Simulation summary

crystal, case, theory, remark, initial-state oxygen 1s core-electron binding energy minus its mean value in the film without defects [eV], "initial-state contribution to the O 1s binding energy shift, referenced to the same atom with no defect present [eV]"
non-crystalline In-Ga oxide of metal composition In:Ga = 3:1, "O atom (bonded to 3 In and 1 Ga; to 2 In and 2 Ga without the defect; 2.82 Å from the defect) at interstitial H (charge -1; as a hydroxyl; nearest metals Ga at 2.3 Å, In at 2.6 Å, In at 2.8 Å, Ga at 3.0 Å and In at 3.3 Å)", r2SCAN meta-GGA, "not checked against measurements; a learned potential made the glass; the structure isn't a minimum in HSE06; it may ionize in a larger cell; metals trap two of the electrons, and in HSE06 such forms are almost never as stable as charge +1; includes a lasting rearrangement of the glass; without the cell's charged background, about 0.2 eV higher per unit of positive charge; with the core hole its sign may differ", -0.11, -0.36
"amorphous mixed oxide of indium, gallium and zinc in the atomic proportions 10:1:1", "O atom (neighbours Zn at 1.93 Å (which has 3 O), In at 2.03 Å (5 O), In at 2.11 Å (5 O); 3.52 Å from the defect) at an O vacancy holding one H (charge +1; as H on metal; the missing O was bonded to 3 In and 1 Zn; nearest metals In at 2.2 Å, In at 2.3 Å, Zn at 2.7 Å, In at 2.7 Å and Zn at 3.6 Å)", r2SCAN meta-GGA, "not checked against measurements; a learned potential made the glass; without the cell's charged background, about 0.2 eV higher per unit of positive charge; with the core hole its sign may differ", 0.25, 0.50